DFT results

According to TASK on r2SCAN geometries, GaAlAs2 (P-4m2) with Zn on 3.12% of the Ga sites (3.4×10²⁰ cm⁻³) (ordered alloy, periodic array of neutral dopants, at the undoped r2SCAN lattice, no spin-orbit coupling) (remark: not checked against measurements) has an energy of the VBM above the Fermi level for the undoped host at the same hole concentration, assuming rigid bands of 0.126 eV and a g(E_F) of the undoped host in the rigid-band model at equal hole concentration of 4.5e+21 per eV per cm³.

According to TASK on r2SCAN geometries, SiGe (F-43m) with Mg on 3.12% of the Si sites (7.3×10²⁰ cm⁻³) (ordered alloy, periodic array of neutral dopants, at the undoped r2SCAN lattice, no spin-orbit coupling) (remark: not checked against measurements) has a Fermi energy measured down from the top of the valence band in the dopant-free host with as many holes and a uniform neutralizing background of 0.498 eV.

At the LAK on r2SCAN geometries level, Si3Ge (P-4m2) with Ga on 0.521% of the Si sites (1.9×10²⁰ cm⁻³) (ordered alloy, periodic array of neutral dopants, site beside 2 Si and 2 Ge, at the undoped r2SCAN lattice, site symmetry mm2, no spin-orbit coupling) (remark: not checked against measurements; another form is close in energy, and other methods may prefer it) shows a Fermi energy measured down from the top of the valence band in the dopant-free host with as many holes and a uniform neutralizing background of 0.120 eV.

At the r2SCAN level, CdTe (F-43m) with P on 1.56% of the Te sites (2.3×10²⁰ cm⁻³) (periodic array of neutral dopants, at the undoped r2SCAN+rVV10 lattice, no spin-orbit coupling) (remark: not checked against measurements) shows an E_VBM − E_F of 0.077 eV and an energy difference between the conduction band edge and the Fermi level (E_c − E_F) of 1.263 eV.

According to TASK on r2SCAN geometries, Zn-site-doped ZnTe (F-43m) with 5.6×10²⁰ Na atoms per cm³ (3.12% of that sublattice) (periodic doping, neutral charge state, lattice vectors held at pristine r2SCAN+rVV10 values, SOC off) (remark: not checked against measurements) has an E_VBM − E_F of 0.146 eV and an energy difference between the conduction band edge and the Fermi level (E_c − E_F) of 2.761 eV.

According to TASK on r2SCAN geometries, ZnSe (F-43m) with P on 1.56% of the Se sites (3.4×10²⁰ cm⁻³) (periodic array of neutral dopants, at the undoped r2SCAN lattice, no spin-orbit coupling) (remark: not checked against measurements) has an energy of the VBM above the Fermi level for the undoped host at the same hole concentration, assuming rigid bands of 0.092 eV and a g(E_F) of the undoped host in the rigid-band model at equal hole concentration of 5.7e+21 per eV per cm³.

According to TASK on r2SCAN geometries, Ga-site-doped GaAs (F-43m) with 6.9×10²⁰ Mn atoms per cm³ (3.12% of that sublattice) (neutral impurities periodically arranged on sites of -43m symmetry, undoped crystal's r2SCAN cell dimensions, no spin-orbit interaction) (remark: not checked against measurements) has an energy of the VBM above the Fermi level for the undoped host at the same hole concentration, assuming rigid bands of 0.236 eV and a g(E_F) of the undoped host in the rigid-band model at equal hole concentration of 4.6e+21 per eV per cm³.

At the TASK on r2SCAN+rVV10 geometries level, niobium-doped 2H-MoS2 (P63/mmc) at a doping level of 5.8×10²⁰ atoms/cm³ (3.12% Mo-site substitution) (bulk layered compound, periodic impurities in the neutral charge state, lattice vectors from r2SCAN+rVV10 before doping, SOC off) (remark: not checked against measurements) shows a Fermi energy measured down from the top of the valence band in the dopant-free host with as many holes and a uniform neutralizing background of 0.334 eV.

According to HSE06 on r2SCAN geometries, bulk BAs (F-43m) in which Zn substitutes for 3.12% of the B (N_Zn = 1.1×10²¹ cm⁻³) (neutral dopants in a periodic supercell, undoped r2SCAN lattice parameters, without SOC) (remark: not checked against measurements) has an E_VBM − E_F of 0.352 eV and an energy difference between the conduction band edge and the Fermi level (E_c − E_F) of 1.973 eV.

According to HSE06 on r2SCAN geometries, InSb (F-43m) with Mg on 6.25% of the In sites (9.0×10²⁰ cm⁻³) (periodic array of neutral dopants, at the undoped r2SCAN+rVV10 lattice, no spin-orbit coupling) (remark: not checked against measurements) has an E_VBM − E_F of 0.299 eV and an energy difference between the conduction band edge and the Fermi level (E_c − E_F) of 0.733 eV.

At the r2SCAN level, crystalline GaAlAs2 (P-4m2) with 6.8×10²⁰ cm⁻³ of Mg impurities at 6.25% Al-site occupancy (ordered alloy, neutral dopants in a periodic supercell, undoped r2SCAN lattice parameters, without SOC) (remark: not checked against measurements) shows a Fermi energy measured down from the top of the valence band in the dopant-free host with as many holes and a uniform neutralizing background of 0.185 eV.

According to r2SCAN, Si-site-doped SiGe (F-43m) with 7.3×10²⁰ Be atoms per cm³ (3.12% of that sublattice) (ordered alloy, neutral dopants in a periodic supercell, undoped r2SCAN lattice parameters, without SOC) (remark: not checked against measurements) has a Fermi energy measured down from the top of the valence band in the dopant-free host with as many holes and a uniform neutralizing background of 0.447 eV.

At the r2SCAN level, crystalline Si3Ge (P-4m2) with 3.8×10²⁰ cm⁻³ of In impurities at 3.12% Ge-site occupancy (ordered alloy, neutral dopants in a periodic supercell, undoped r2SCAN lattice parameters, without SOC) (remark: not checked against measurements) shows a Fermi energy measured down from the top of the valence band in the dopant-free host with as many holes and a uniform neutralizing background of 0.187 eV.

At the TASK on r2SCAN+rVV10 geometries level, Cd_In-substituted γ-InSe (R3m) at an Cd fraction of 6.25% on the In site, 1.1×10²¹ cm⁻³ (bulk, supercell with neutral dopants, site next to 3 Se and 1 In in the lower (−z) half-layer, fixed undoped r2SCAN+rVV10 lattice, Wyckoff site symmetry 3m, spin-orbit coupling omitted) (remark: not checked against measurements; another form is close in energy, and other methods may prefer it) shows an energy of the VBM above the Fermi level for the undoped host at the same hole concentration, assuming rigid bands of 0.483 eV and a g(E_F) of the undoped host in the rigid-band model at equal hole concentration of 3.9e+21 per eV per cm³.

At the r2SCAN on r2SCAN+rVV10 geometries level, heavily Cd-doped γ-InSe (R3m), [Cd] = 3.4×10²⁰ cm⁻³ (2% of In sites) (bulk layered crystal, periodic neutral dopants, site beside 3 Se and 1 In (upper half of its layer, along z), undoped r2SCAN+rVV10 lattice, site symmetry 3m, no SOC) (remark: not checked against measurements; another form is close in energy, and other methods may prefer it) shows a Fermi energy measured down from the top of the valence band in the dopant-free host with as many holes and a uniform neutralizing background of 0.239 eV.

At the LAK on r2SCAN geometries level, CdTe (F-43m) with N on 1.56% of the Te sites (2.3×10²⁰ cm⁻³) (periodic array of neutral dopants, at the undoped r2SCAN+rVV10 lattice, no spin-orbit coupling) (remark: not checked against measurements) shows an energy of the VBM above the Fermi level for the undoped host at the same hole concentration, assuming rigid bands of 0.080 eV and a g(E_F) of the undoped host in the rigid-band model at equal hole concentration of 4.3e+21 per eV per cm³.

According to HSE06 on r2SCAN+rVV10 geometries, 2H-MoS2 (P63/mmc) with V on 3.12% of the Mo sites (5.8×10²⁰ cm⁻³) (bulk layered crystal, periodic array of neutral dopants, at the undoped r2SCAN+rVV10 lattice, no spin-orbit coupling) (remark: not checked against measurements) has an E_VBM − E_F of 0.318 eV and an energy difference between the conduction band edge and the Fermi level (E_c − E_F) of 1.712 eV.

At the r2SCAN level, F-43m InP with [Ca_In] = 1.2×10²¹ cm⁻³ (6.25% of In sites) (periodic doping, neutral charge state, lattice vectors held at pristine r2SCAN+rVV10 values, SOC off) (remark: not checked against measurements) shows an E_VBM − E_F of 0.206 eV and an energy difference between the conduction band edge and the Fermi level (E_c − E_F) of 1.445 eV.